Calculated properties

CdMgGe2As4 (space group I-4) | DFT (LDA) | E_f: -0.16 eV/atom
RbCsMgBr2Cl2 (space group I4mm) | PET-OMat-S (machine-learned potential) | elastic stiffness c44: 4.42 GPa | highest Gamma-point phonon wavenumber of the calculated cell: 219.1 cm⁻¹ | mixing enthalpy with respect to I4mm RbCsMgCl4 and I4mm RbCsMgBr4: -15.61 meV/atom | Poisson's ratio (Hill): 0.284 | aggregate compressional wave velocity V_P: 2.782 km s⁻¹ | transverse wave speed c_T in a polycrystalline solid: 1.527 km s⁻¹
CaSrTe6 (space group P-4) | DFT-r2SCAN | harmonic average of the effective mass of holes over crystal directions: 0.658 m_0
Ir3Ru (space group Cmmm) | DFT-HSE06 | DOS near E_F (about ±0.2 eV): 0.691 states/eV per atom | Fermi-surface average of v_F: 8.140 10⁵ m/s
Si4GeC3 (space group P-43m), +0.8% biaxial strain in the (001) plane | r2SCAN+D3(BJ) | volume per atom: 12.7 Å^3/atom
PbBaF6 (space group R-3) | DFT-HSE06 | calculated band gap: 5.38 eV
AlHf2 (space group I4/mcm) | DFT (LDA) | calculated band gap: 0.00 eV
MoV (space group Fd-3m) | HSE03 | calculated band gap: 0.00 eV
Ba4PBiO (space group I4mm) | DFT-r2SCAN | lowest optical-branch frequency at the BZ center (negative for an imaginary mode): 31.63 cm⁻¹
CuCo4Sc5 (space group P4/mmm) | DFT-PBEsol | volume per atom: 14.9 Å^3/atom
AgPd3Ti2 (space group P4mm) | DFT-PBEsol | volume per atom: 15.3 Å^3/atom
TiLa2CaO6 (space group R3) | DFT-HSE06 | calculated band gap: 5.20 eV